NbRu2P12 in C2/c was studied in r²SCAN, where its elastic constant C15 equals 20.3 GPa and its elastic constant C35 equals -4.4 GPa. BaHgO2 in R-3m was studied in r²SCAN, where its effective mass of the hole polaron equals 5.6 m0. Within r2SCAN+rVV10 with HSE06 band edges, a N atom occupying a Se lattice site in 1T-SnSe2 in P-3m1 is found to have an unpaired electron number in the q = +1 state of 0.00, an unpaired electron number in the q = 0 state of 1 and an unpaired electron number in the q = -1 state of 0.00. Within r²SCAN, InGaSiF6 in P3m1 is found to have a u_rms,∥c(In, 298 K) of 0.227 Å, a u_rms of In perpendicular to c at 298 K of 0.281 Å, a u_rms,∥c(Ga, 298 K) of 0.238 Å, a u_rms of Ga perpendicular to c at 298 K of 0.266 Å, a u_rms,∥c(Si, 298 K) of 0.209 Å and a u_rms of Si perpendicular to c at 298 K of 0.158 Å. Cs4VS4 in P42/nmc was studied in r2SCAN+rVV10 shifted to the HSE06 gap, where its E_onset (direct absorption, α = 10/μm) equals 3.61 eV. Within r²SCAN, YB3O6 in Ibam is found to have an elastic constant C55 of 34.6 GPa. Within r²SCAN, Ni2IrZn in Cmmm is found to have a zz component of the Ir electric-field-gradient tensor in its principal axis system of 1.63 ×10²¹ V/m² and an EFG asymmetry parameter η at the Ir site of 0.67. A Mn atom occupying a Zn lattice site in RbNaZn2P2 in P-3m1 (in the growth limit that most favours this defect) was studied in r2SCAN with HSE06 band edges, where its defect formation energy at the valence band maximum (q = 0) equals 0.96 eV. Interstitial S in Y2OS2 in P2_1/c was studied in r2SCAN with HSE06 band edges (remark: further charges may be stable), where its charge-state transition level (0/2-) under the CBM equals 1.15 eV. Within HSE06 with spin–orbit coupling, holes in Ag2HgGeO4 in Fmm2 is found to have a largest ratio of power factor to scattering time at 300 K of 13 ×10¹⁰ W/(m K² s), a largest ratio of power factor to scattering time at 600 K of 21 ×10¹⁰ W/(m K² s) and a largest ratio of power factor to scattering time at 900 K of 23 ×10¹⁰ W/(m K² s). A Ba-on-Sn antisite in cubic BaSnO3 (in the growth limit that most favours this defect) was studied in r2SCAN with HSE06 band edges, where its defect formation energy at the valence band maximum (q = -2) equals 8.15 eV. Within revPBE+D3, Rb in Im-3m is found to have a B_0 of 3 GPa. Measurements on Rb (Im-3m) find a bulk modulus of 2.6 GPa (cubic, 298 K). Cu3VTe3S in R3m was studied in HSE06 with spin–orbit coupling, where its 600 K thermoelectric power (TEP) without doping equals 482 uV/K and its 900 K thermoelectric power (TEP) without doping equals 352 uV/K. Within r2SCAN+U, Tl4HgPu3O12 in C2/m is found to have a zz component of the Hg electric-field-gradient tensor in its principal axis system of -52.0 ×10²¹ V/m², an EFG asymmetry parameter η at the Hg site of 0.03, an absolute value of the nuclear quadrupole coupling constant of mercury of 487 MHz and a highest nuclear quadrupole resonance frequency of mercury of 244 MHz. Within r²SCAN, TaW in C2/m is found to have a real dielectric function ε_1(633 nm) of -0.88. Within r2SCAN with spin–orbit coupling, Mg6CdZnO8 in P4/mmm is found to have a thermoelectric power of the undoped crystal parallel to the a axis at 900 K of -113 uV/K and an intrinsic c-axis thermopower at 900 K of -1249 uV/K.